Calculations on FeNiAs2 (space group P2_1/m) with r2SCAN meta-GGA yield a crystal density of 7.73 g cm⁻³, an energy relative to the most stable decomposition products of 38 meV/atom, an atomisation energy per atom of 3.94 eV/atom and an electronic density of states at the Fermi level N(EF) of 0.46 per eV per atom. Calculations on Fe3Ga4Ge3 (space group Im-3m) with r2SCAN meta-GGA yield a crystal density of 7.22 g cm⁻³, an energy relative to the most stable decomposition products of 218 meV/atom, an atomisation energy per atom of 3.56 eV/atom and an electronic density of states at the Fermi level N(EF) of 0.50 per eV per atom.